Computed values

Compound  Symmetry  Case  Functional  Remark  Result
monoclinic Hf2NiGe2  #12  (010) surface plane, thickness t = 5.9 Å  r2SCAN  -  calculated bandgap energy 0.00 eV
Ba3PtAs4  C2/m  Au substituting for Pt, 1 in 5  r2SCAN+rVV10  doubtful  substitution energy E_sub 0.85 eV
orthorhombic Cu2HgGeSe2Te2  #42  neutral Va_Ge, 32-atom simulation cell  HSE06  -  electronic DOS in a window of about ±0.4 eV centered on the Fermi energy 0.354 states/eV per atom
NbMo2ReS8  Pmm2  neutral Mo interstitial, 24-atom cell  rVV10  doubtful: the cells may differ in a second way, such as a distortion that only some of them made, so their differences needn't come from the stated change  electronic DOS in a window of about ±0.4 eV centered on the Fermi energy 0.387 states/eV per atom
orthorhombic W2Mo2RuRhCo10  #44  -  PET-OMat-S (machine-learned potential)  -  ΔH_f -0.08 eV atom⁻¹
monoclinic Sn2Te5  #12  (010) surface plane, thickness t = 4.3 Å  PBEsol  -  ionization energy 4.95 eV
tetragonal LaIr2GaGe  #129  -  HISS  -  electronic DOS in a window of about ±0.4 eV centered on the Fermi energy 0.441 states/eV per atom
hexagonal BaPtBi  #194  (11-20) surface plane, thickness t = 7.0 Å  r2SCAN  -  electronic DOS in a window of about ±0.4 eV centered on the Fermi energy 0.991 states/eV per atom